HSE06 gives H_O (one H on an O site) in amorphous InGaZnO₄ (mean over 3 sites with 2 In + 1 Ga + 1 Zn around the site) (remark: a learned potential made the glass; not checked against measurements) an energy change per H on filling the vacancy from H₂ gas (negative if energy is released), charge state 0 when empty and +1 when filled, EF = EC of -0.40 eV and an energy change per H on filling the vacancy from H₂ gas (negative if energy is released), charge state +2 when empty and +1 when filled, EF = EC of -0.58 eV.
HISS predicts that an O vacancy near the interface of Si4O5N2 on Si(001) (0.6 Å into the Si from interface 2, at a site bonded to 2 Si) (remark: one site in one model; shallow levels aren't counted; a nearby site is lower; a lower state of another sort isn't counted) has a q for all EF within the Si band gap of 0.00 e.
HSE06 gives V_N near the Si₃N₄/Al₀.₂₅Ga₀.₇₅N interface on the polar faces of Al₀.₂₅Ga₀.₇₅N (depth 0.8 Å in Al₀.₂₅Ga₀.₇₅N, interface 2 = N-polar (0001̄) Al₀.₂₅Ga₀.₇₅N meeting Si₃N₄, 3 Ga + 1 Si nearest neighbours) (remark: one site in one model; this method missed its lab check) an effective correlation energy U_eff at charge state +2 of -0.51 eV, an effective correlation energy U_eff at charge state +1 of 2.38 eV, an effective correlation energy U_eff at charge state 0 of 0.14 eV and an effective correlation energy U_eff at charge state -1 of 1.24 eV.
PBEsol gives rocksalt-structured AlN with substitutional Y at a cation fraction of 8.33% (no applied stress, one SQS realization with cell contents Al₄₄Y₄N₄₈) (remark: not checked against measurements) an a lattice parameter of 4.139 Å.
LAK on r2SCAN geometries gives an O atom (bonded to 2 Ga and 1 Zn; 2.58 Å from the defect) at an O vacancy holding one H (charge -1; as H on metal; the missing O was bonded to 2 In, 1 Ga and 1 Zn; nearest metals Ga at 1.8 Å, In at 1.9 Å, Zn at 2.6 Å, In at 3.0 Å and Ga at 3.6 Å) in amorphous 1:3:2 indium-gallium-zinc oxide (remark: such values missed their lab check; a learned potential made the glass; it may ionize in a larger cell; metals trap two of the electrons, and in HSE06 such forms are almost never as stable as charge +1) a ¹⁷O QCC (C_Q) of 4.22 MHz.
PBEsol + Kubo-Greenwood predicts that randomly placed Al atoms on Ta sites in TaN (P-6m2) (11.8 per 100 lattice sites, or 24% of the Ta sites, atoms at rest, averaged over directions) (remark: not checked against measurements; unreliable and perhaps mostly an artifact, as the method gives even the perfect crystal a sizable resistivity; the host has few or slow carriers, so it may be off severalfold) has a residual electrical resistivity of 397 μΩ-cm and a residual resistivity per unit defect concentration of 34 μΩ cm per % of sites.
B2GP-PLYP-D3(BJ)//ωB97X-D3(BJ) gives the gas-phase reaction e + GeHF₂ → GeF₂ + H⁺ + 2e (remark: not checked against measurements) a thermochemical threshold Eth(0 K) of 14.54 eV.
r2SCAN+rVV10 predicts that an N atom (bonded to 2 C and Ta; one of 5 alike) of intact adsorbed Ta(NMe2)5 on O(2×2)/Ru(0001) surface with hcp-site O at 1/4 ML coverage (θ = 0.99 nm⁻²) has a N-C bond length (min) of 1.41 Å, a d_max(N–C) of 1.46 Å, a bond length d(N-Ta) of 2.06 Å and a height above the topmost non-hydrogen atom of the adsorbate-free surface of 2.7 Å.
RPBE//r2SCAN+rVV10 gives the etch step H(g) → H (on the site's own Si), with the surface's Si-Si (the named bond) parted (the first reaction of H• near the Si-Si back bond of (*Si)2SiCl2; once the site has reacted with 1 Cl2) on Si(111) with one Cl on each top Si atom (A = 1.15 nm² per surface cell) (remark: r2SCAN+rVV10 missed its lab check on barriers; an adsorbed atom starts beneath the surface; another bond may react more easily; includes the strain of a crowded layer; semilocal DFT tends to lower or remove radicals' barriers; the path was followed in a higher electronic state) an activation energy from the adsorbed state of 0.30 eV, an energy of the TS referenced to the separated reactants of 0.37 eV and an overall barrier (largest rise from any state to a later one) of 0.37 eV.
PBEsol on r2SCAN geometries predicts that Al interstitial in a-Cu₅₀Zr₅₀ (starting positions at the largest voids, after relaxation, mean over sites) (remark: not checked against measurements; a learned potential made the glass; other atoms move most in some hops) has an E_sol(TS) of the lowest-barrier hop, ref. bulk Al of 0.47 eV.
PBEsol predicts that w-Al₀.₇₅Sc₀.₂₅N with 6.25% O on the anion sublattice and 2.08% compensating vacancies on the cation sublattice ((0001) film, +3% biaxial strain, one Al₃₅Sc₁₂N₄₅O₃ SQS) (remark: not checked against measurements) has an ε11^S (static, ⊥ c) of 9.89 and a static dielectric constant along c at fixed strain of 14.35.
RPBE//rev-vdW-DF2 gives the reaction acac* + HCOOH* → Hacac* + HCOO* on Mo(111) (Hacac: acetylacetone (enol), acac: acetylacetonate) an activation energy relative to the separately adsorbed reactants of 0.93 eV.
PBEsol (partly with r2SCAN force constants) + T-matrix and Boltzmann transport gives the Mo_Al defect in wurtzite aluminium nitride (P6₃mc) (q = +3, defect density 1×10²⁰ cm⁻³, without phonon-carrier scattering, orientational average) (remark: the same calculation in r2SCAN missed its lab check on dopants that give free carriers; from a small supercell, whose images affect the defect strongly) a lattice thermal conductivity κL at room temperature in the mass-only approximation for defect scattering of 144 W/mK.
ωB97M-V//r2SCAN+rVV10 gives tetrakis(ethylmethylamido)hafnium adsorbed on a full inhibitor layer of aniline (bound by aniline + OH* → C6H6N* + H2O; 4.2 per nm²), less one molecule per cell, on a-HfO₂ with a surface OH coverage of 6.7 per nm² (slab cell with a surface area of 1.19 nm²) (remark: not checked against measurements; crowded by its periodic images; one patch of a glass that a learned potential made) a molecular adsorption energy (negative if bound) of -1.17 eV.
rev-vdW-DF2 predicts that an ordered monolayer of the thiol C8H18S (R-SH → RS* + H*, R = octyl, H* on a surface anion) on clean (1̄11) surface of monoclinic ZrO₂ (4.51 molecules per square nanometre, with 2 in the computational cell) (remark: this kind of calculation missed its lab check; protons moved, so the layer isn't quite the equation's product) has an adlayer thickness from the outermost atom of the uncoated surface to that of the adsorbates, disregarding hydrogen of 9.3 Å.
r2SCAN+rVV10 gives the reaction O-H* + Ru(tmm)(CO)3 → O-Ru(CO)3(tmm·H)* (Ru(tmm)(CO)3 = tricarbonyl(trimethylenemethane)ruthenium) at a full inhibitor layer of (dimethylamino)trimethylsilane (bound by SiMe3(NMe2) + H* → SiC3H9* + C2H7N; 2.8 per nm²), less one molecule per cell, on amorphous SiO2 with 4.1 OH per nm² (1.45 nm² cell) (remark: not checked against measurements; one patch of a glass that a learned potential made; the slab has a lower form) a transition-state energy referenced to the reactants at infinite separation of 1.04 eV, an activation barrier from the adsorbed state of 1.70 eV, a shift of the transition-state energy by the inhibitor, inhibited less uninhibited surface, each at its best site of 0.87 eV and a reaction energy with the products still adsorbed, referenced to the separated reactants of -0.21 eV.
HSE06 on r2SCAN geometries predicts that an In atom (neighbours O at 2.10, 2.12, 2.19, 2.19 and 2.29 Å; nearest metal Zn at 3.01 Å; 3.67 Å from the defect) at an O vacancy (charge +1; the missing O was bonded to 4 In; nearest metals In at 1.9 Å, In at 2.1 Å, In at 2.4 Å, In at 2.9 Å and In at 3.7 Å) in a-In-Zn-O (cation ratio In:Zn = 5:1) (remark: not checked against measurements; a learned potential made the glass; it may ionize in a larger cell; this method's Ga and In couplings were 30 to 70% too small in two measured radicals; the isotropic part lacks core polarization; this form is never the stable one in HSE06) has a ¹¹⁵In hyperfine tensor average (Axx + Ayy + Azz)/3 of 66.3 MHz, a ¹¹⁵In A-tensor principal value (smallest by absolute value) of 65.5 MHz, a ¹¹⁵In hyperfine coupling tensor principal component (intermediate in magnitude) of 65.5 MHz and a principal value of A(¹¹⁵In) with the largest magnitude of 67.8 MHz.
TASK predicts that Pd₂Ta (Immm) (remark: not checked against measurements) has a (ρ₀λ)_a, constant mean free path of 7.46 ×10⁻¹⁶ Ω m², a product of bulk resistivity and electron mean free path for current along b, with constant mean free path of 8.18 ×10⁻¹⁶ Ω m², a ρλ along the c axis at constant λ of 18.5 ×10⁻¹⁶ Ω m² and a directionally averaged resistivity–mean free path product, constant-λ approximation of 9.67 ×10⁻¹⁶ Ω m².
r2SCAN-D4/SMD//B3LYP-D4 gives the aqueous cleavage of the Si-N bond of Si(NH2)3-N(SiH3)2 (a cluster model of silicon nitride) by NH2OH (by its O) (3 further explicit waters, etchant at 1 mol/L, associative path) (remark: this method missed its lab check) a ΔG(INT3, adduct) vs. separated reactants at 25 °C of -9.7 kJ mol⁻¹, a relative Gibbs energy of TS4 (Si-N bond breaking, 25 °C, separated reactants set to zero) of 50.7 kJ mol⁻¹ and a relative Gibbs energy of the post-reaction complex (25 °C, separated reactants as zero) of -32.9 kJ mol⁻¹.
rev-vdW-DF2 predicts that Ni(dmap)2 adsorbed on Ni(111) (dmap: 1-dimethylamino-2-propoxide) has a largest C-N bond length inside the adsorbate of 1.48 Å.
r2SCAN gives an O atom (bonded to 2 In and 2 Zn; 3.95 Å from the defect) at an O vacancy (charge +2; the missing O was bonded to 1 In and 3 Zn; nearest metals Zn at 2.0 Å, Zn at 2.3 Å, In at 2.6 Å, Zn at 2.7 Å and Zn at 3.3 Å) in a-In-Zn-O (cation ratio In:Zn = 1:3) (remark: such values missed their lab check; a learned potential made the glass; the sign means little, as η is near 1) a ¹⁷O QCC (C_Q) of -2.43 MHz and an asymmetry parameter of the nuclear quadrupole interaction of 0.90.
r2SCAN with semicore states predicts that an O atom (bonded to 3 In and 1 Ga at 1.92 to 2.28 Å) in a-In-Ga-O (cation ratio In:Ga = 1:1) (defect-free, melt-quenched sample 1) (remark: such values missed their lab check; a learned potential made the glass) has a ¹⁷O QCC (C_Q) of 4.00 MHz.
r2SCAN gives polar orthorhombic (Pca21) HfO2 with Gd on 6.25% of the cation sites and compensating vacancies on 1.56% of the O sites ((111) film at +1% biaxial strain, one quasi-random Hf30Gd2O63 cell) (remark: not checked against measurements) an εr^S (static, mean) of 23.3, an out-of-plane static dielectric constant at fixed strain of 22.2, a ⟨ε∞⟩ of 4.65, a static relative permittivity εr along the long axis a at constant strain of 20.0, a constant-strain static dielectric constant, b-axis component of 24.8 and a static dielectric constant along the polar c axis at fixed strain of 25.0.
r2SCAN+rVV10 predicts that the reaction N-H* + Hf(OtBu)4 → N-Hf(OtBu)3* + tBuOH (Hf(OtBu)4 = tetrakis(tert-butoxo)hafnium) at a full inhibitor layer of acetic acid (bound by AcOH + NH2* → C2H3O2* + NH3; 4.3 per nm²) on NH₂/NH-terminated amorphous Si₃N₄ (4.3 NH₂/nm², 4.3 NH/nm²) (slab cell with a surface area of 1.16 nm²) (remark: not checked against measurements; crowded by its periodic images; from a constrained structure, not a true saddle; its edge-sharing tetrahedra may be unusually reactive; one patch of a glass that a learned potential made; the slab has a lower form) has an activation barrier from the adsorbed state of 2.53 eV.